Computed values

monoclinic ZrTl$_2$Se$_3$ [P2$_1$/m] by DFT-HSE06 => shortest nearest-neighbor distance 2.590 Å
monoclinic NbHf$_4$C$_2$N$_3$ [Cm] by DFT-r2SCAN => shortest nearest-neighbor distance 2.202 Å